Computed values

ReMoSe$_4$ [#187]
functional: DFT (LDA)
remark: doubtful: it includes the strain energy of another functional's geometry
formation energy: -0.4 eV per atom

TiTaGe2Si2 [C2]
functional: revPBE
remark: doubtful: it includes the strain energy of another functional's geometry
formation energy: -0.4 eV per atom

Ag$_6$AlSn [#25]
functional: DFT (PBEsol)
remark: doubtful: it includes the strain energy of another functional's geometry
formation energy: 0.0 eV per atom

BaZrIr$_6$Si$_4$ [#191]
functional: DFT (PBEsol)
formation energy: -0.7 eV per atom

Pb2HfNbO6 [P4/mmm]
functional: r²SCAN+rVV10
formation energy: -2.5 eV per atom

HfCoP [#62]
functional: DFT (PBE)
formation energy: -1.1 eV per atom

Hf$_3$ZrCN$_3$ [#38]
functional: DFT (r2SCAN)
remark: doubtful: it includes the strain energy of another functional's geometry
formation energy: -1.8 eV per atom

Ba$_2$ZrRuO$_6$ [#123]
functional: DFT (PBEsol)
formation energy: -2.7 eV per atom

Ba2LaAg5O6 [C2/m]
functional: DFT (PBEsol)
formation energy: -1.4 eV per atom

Mo$_2$VN$_3$ [#36]
functional: DFT (PBEsol)
formation energy: -0.8 eV per atom

InGaAl6N8 [C2/m, No. 12]
functional: DFT (PBE)
remark: doubtful: it includes the strain energy of another functional's geometry
formation energy: -0.9 eV per atom

Th$_2$CoAu$_3$ [#187]
functional: MACE-MPA-0 (machine-learned potential)
formation energy: -0.5 eV per atom

Ba$_2$CaReS$_6$ [#87]
functional: PET-OMAD-S (machine-learned potential)
formation energy: -1.3 eV per atom

Sr$_2$NbRuO$_6$ [#127]
functional: DFT (LDA)
formation energy: -2.9 eV per atom

Ni$_3$Pd [#187]
functional: DFT (PBE)
formation energy: 0.1 eV per atom

RuIr$_2$TaO$_8$ [#35]
functional: revPBE
remark: doubtful: it includes the strain energy of another functional's geometry
formation energy: -1.3 eV per atom